First-principles data

Within transition-state theory with Eckart tunneling on PBE0-D3(BJ)//ωB97X-D3(BJ), the ligand-exchange pathway from NbH2Cl3 + SiH4 to NbH3Cl2 + SiH3Cl in the gas phase (remark: not checked against measurements; a lower saddle may exist) is found to have a log₁₀ of the rate coefficient in cm³ molecule⁻¹ s⁻¹ at 100 °C in the high-pressure limit of -23.8, a log₁₀ of the rate coefficient in cm³ molecule⁻¹ s⁻¹ at 200 °C in the high-pressure limit of -21.7, a log₁₀ of the rate coefficient in cm³ molecule⁻¹ s⁻¹ at 300 °C in the high-pressure limit of -20.3 and a log₁₀ of the rate coefficient in cm³ molecule⁻¹ s⁻¹ at 400 °C in the high-pressure limit of -19.3.

a single antimony adatom at the B-type step edge, with its triangular microfacet, on aluminum (111) was studied in r2SCAN+rVV10, where its energy at the lower step edge relative to the terrace equals -0.346 eV.

Within r²SCAN, the chlorine–fluorine complex (Cl_O–F_i) in m-zirconium dioxide (in its lowest form at each charge) (remark: the supercell may bias an open shell's anisotropy; not checked against measurements) is found to have a minimum principal component of the elastic dipole tensor, charge state -1, Fermi level at the valence band maximum (positive for expansion) of 9.6 eV, a middle eigenvalue of the elastic dipole tensor, charge state -1, EF at the valence band maximum (positive for lattice expansion) of 13.0 eV and a P_max(q = -1, EF = E_VBM), largest eigenvalue of the elastic dipole tensor (positive = expansion) of 18.5 eV.

an O vacancy near the interface of amorphous HfO2 on amorphous Al2O3 (0.9 Å into the amorphous HfO2 from interface 1, at a site bonded to 1 Al + 2 Hf, Fermi level at the VBM of amorphous HfO2, against O2 molecules) was studied in HISS (remark: one site in one model; a nearby site is lower; a lower state of another sort isn't counted; not checked against measurements), where its formation energy (q = +1) equals 3.01 eV.

Within DD-r2SCAN, the platinum–antimony complex (PtSi–SbSi) in silicon (Si) (net spin 0 μB at charge +1 and 1 μB at charge 0) is found to have a generalised configuration coordinate offset ΔQ between the +1 and 0 charge states of 1.97 amu^½ Å and a largest single-atom relaxation between charge states +1 and 0 of 0.11 Å.

the aqueous conversion of [Hg(NH2OH)(OH)(H2O)2]⁺ (distorted seesaw, singlet, ligand bound by 1 amine N, protonated at O on N) to [Hg(NH2OH)(OH)]⁺ (linear, singlet, ligand bound by 1 amine N, protonated at O on N) (balanced by liquid water; ligand, in any protonation state: hydroxylamine) was studied in ωB97M-V/SMD//B3LYP-D4 with no outer waters (remark: not checked against measurements), where its standard Gibbs energy difference (products − reactants) at 25 °C equals -6.5 kJ/mol.

An O atom (bonded to 3 In and 1 Ga; 2.84 Å from the defect) at an O vacancy holding one H (charge -1; as H on metal; the missing O was bonded to 4 In; nearest metals In at 2.2 Å, In at 2.3 Å, In at 2.5 Å, In at 2.6 Å and Ga at 3.5 Å) in amorphous 3:1:1 indium-gallium-zinc oxide was studied in HSE06 on r2SCAN geometries (remark: such values missed their lab check; a learned potential made the glass; it may ionize in a larger cell; metals trap two of the electrons, and in HSE06 such forms are almost never as stable as charge +1), where its electric quadrupole coupling constant C_Q of the O-17 nucleus equals -2.92 MHz.

Within HSE06, C replacing O, plus added H, near the interface of an amorphous Al2O3 layer on amorphous InGaZn4O7 (6.6 Å into the amorphous InGaZn4O7 from interface 1) (remark: one site in one model; the passivant doesn't stay bonded at the defect; its depth differs with its charge) is found to have a total spin magnetisation in charge state +5 of 0.00 μ_B.

Within r2SCAN+rVV10, GaMe3 adsorbed on Ge(110), with one H on each top Ge atom (coverage 0.74 per nm², intact) is found to have a shortest Ga_ads–H_surf bond distance of 2.20 Å.

The reaction MoCl5 → MoCl4* + Cl* (dissociative adsorption) on clean monoclinic HfO2(-111) (1.31 nm² cell) was studied in r2SCAN+rVV10 (remark: this method missed its lab check on barriers; the product has a lower form), where its energy barrier of the reverse step equals 0.55 eV.

Within r2SCAN+rVV10 on rescaled rev-vdW-DF2 geometries, inward diffusion of O at the Ru(0001) surface (the most weakly bound atom of an adsorbed layer of 15.7 O atoms/nm² (9 per cell), with the others left on the surface, from its most stable site up to 2.15 Å deep to that 2.15 to 4.3 Å deep) (remark: not checked against measurements) is found to have an energy barrier for the entire pathway, neglecting zero-point vibrational energy of 1.75 eV.

V_Ga near the interface of Al2O3 with the (0001) face of GaN (0.8 Å into the GaN from interface 1, the Ga face, (0001), of GaN against Al2O3) was studied in TASK (remark: one site in one model; one charge is only metastable; the defect moves or rebonds away from this site; includes a wider rearrangement of the stack; the same calculation in HSE06 missed its lab check), where its thermodynamic charge transition level ε(+4/+3) referenced to the GaN valence band maximum equals -0.43 eV.

Within ωB97M-V//r2SCAN+rVV10, the reaction CH3* + H* → CH4(g) (recombinative desorption) at two bonded surface atoms (In-CH3 and Sb-H) on otherwise unpassivated InSb(110) surface (1.80 nm² cell) (remark: not checked against measurements) is found to have an overall reaction energy, products separated of -0.57 eV, a reaction energy, final state = products on the surface before desorption of -0.80 eV and a desorption energy of the gas-phase product of 0.22 eV.

a Ge dangling bond bonded to two Si atoms and one Ge atom near the interface between SiO2 and fully relaxed Si0.25Ge0.75(001) (0.9 Å into the Si0.25Ge0.75 from interface 1, total charge 0, reaction: Ge-H + H2O → Ge-OH + H2) was studied in RPBE + transition-state theory with a kT/h prefactor (remark: one path at one site in one model; an end point may not be fully relaxed; the products have a lower arrangement; not checked against measurements), where its log10 of the ZPE-corrected reverse rate constant in s⁻¹ at 125 °C equals 3.4 and its log10 of the ZPE-corrected reverse rate constant in s⁻¹ at 400 °C equals 7.5.

Within HISS, a sodium atom occupying a gallium lattice site (NaGa) in β-gallium(III) oxide (on the Ga site with 6 O neighbours at a mean 2.00 Å, net spin 1 μB at charge -1 and 0 μB at charge -2) (remark: this method missed its lab check) is found to have a (-/2-) level relative to the valence band maximum of 2.07 eV and a (-/2-) level's depth below the conduction band minimum of 3.32 eV.

Within r²SCAN, the 19 non-hydroxyl O atoms (those within 4 Å of the defect) at an O vacancy holding two H (charge +2; as one H on metal and a hydroxyl; the missing O was bonded to 1 In and 2 Ga; nearest metals Ga at 1.9 Å, In at 2.2 Å, Ga at 2.5 Å, Ga at 2.8 Å and Ga at 3.6 Å) in amorphous oxide of In and Ga in the atomic ratio 1:2 (remark: not checked against measurements; a learned potential made the glass; without the cell's charged background, about 0.2 eV higher per unit of positive charge) is found to have an average initial-state O 1s core-level binding energy shift relative to the same atoms in the defect-free structure of 0.19 eV.

the gas-phase dissociative ionization e⁻ + Sc(NH2)(OiPr)2 → Sc(OiPr)2⁺ + NH2 + 2 e⁻ was studied in B2GP-PLYP-D3(BJ)//ωB97X-D3(BJ) (remark: not checked against measurements), where its 0 K thermochemical limit for the reaction equals 9.75 eV.

the reaction of H2O2 with Sc(OH)2(H2O)–OSc(OH)2(H2O) (model compound for Sc2O3) in water that cleaves the Sc–O linkage but not the reagent's O–O bond (3 further explicit waters, etchant at 1 mol/L, a path on which the metal first binds the new group) was studied in r2SCAN-D4/SMD//B3LYP-D4 (remark: this method missed its lab check; the change with temperature is unreliable; the metal has fewer neighbors than in many solids, so may react far more easily than its film; the metal may hold too few waters; ωB97M-V's barriers on metals are below measured ones; forms with a further bridge, which can be much lower, were left out), where its log10 of the per-bond transition state theory rate in s⁻¹ at 80 °C in 1 M etchant equals 6.0.

Within r2SCAN+rVV10//rev-vdW-DF2, solid La(thd)3(C7H10N2) (C7H10N2 has SMILES CN(C)c1ccncc1) (molecular crystal, space group P21, 2 formula units per primitive cell, hypothetical packing copied from the Sm analogue) (remark: the same calculation in rev-vdW-DF2 missed its lab check on differences between like compounds) is found to have a static energy of sublimation ΔE_sub, phonons and molecular vibrations excluded of 228.2 kJ/mol and an estimated sublimation enthalpy ΔH_sub at 298 K (static ΔE_sub − 2RT) of 223.2 kJ/mol.

Within r2SCAN on r2SCAN+rVV10 geometries, a surface Ti atom (bonded to 5 O, and to O of the adsorbate; 1.5 Å below the adsorbate-free surface's top heavy atom) beside the adsorbed product of the step O-TiBr3* + H2O → O-TiBr2(OH)* + HBr (earlier: TiBr4 binds at O-H and loses Br as HBr) on hydroxyl-covered anatase TiO2(001) with a terminal OH density of 4.7 × 10¹⁴ cm⁻² (coverage 0.78 per nm²) (remark: the real surface's full reconstruction is left out; the product may have lower forms) is found to have a ground-state Bader charge of Ti of 2.35 e.

Within DD-r2SCAN, titanium at a substitutional site (TiC) in cubic diamond (carbon) (net spin 0 μB at charge 0 and 1 μB at charge -1) is found to have a generalised configuration coordinate offset ΔQ between the 0 and -1 charge states of 3.59 amu^½ Å and a largest single-atom relaxation between charge states 0 and -1 of 0.48 Å.

Within LAK on r2SCAN geometries, an O atom (bonded to 1 In and 3 Zn; 2.90 Å from the defect) (the higher in coupling of 2 such) at an O vacancy holding two H (charge +2; as one H on metal and a hydroxyl; the missing O was bonded to 1 In and 3 Zn; nearest metals Zn at 1.9 Å, Zn at 2.0 Å, In at 2.2 Å, Zn at 2.2 Å and Zn at 2.8 Å) in amorphous oxide of In and Zn in the atomic ratio 1:2 (remark: such values missed their lab check; a learned potential made the glass) is found to have an electric quadrupole coupling constant C_Q of the O-17 nucleus of -1.21 MHz.

An O atom (bonded to 4 In; 3.44 Å from the defect) at an O vacancy (charge 0; the missing O was bonded to 3 In; nearest metals In at 1.8 Å, In at 2.0 Å, In at 2.6 Å, In at 3.5 Å and In at 3.8 Å) in amorphous In2O3 was studied in HSE06 on r2SCAN geometries (remark: such values missed their lab check; a learned potential made the glass; the structure isn't a minimum in HSE06), where its electric quadrupole coupling constant C_Q of the O-17 nucleus equals -2.17 MHz.

Within HSE06 on r2SCAN+rVV10 geometries, antipolar orthorhombic (Pbca) Hf0.5Zr0.5O2 with Se on 3.12% of the anion sites (stress-free, one quasi-random Hf16Zr16O62Se2 cell) (remark: not checked against measurements) is found to have a total energy difference with respect to the polar Pca2_1 polymorph of -15.9 meV per formula unit.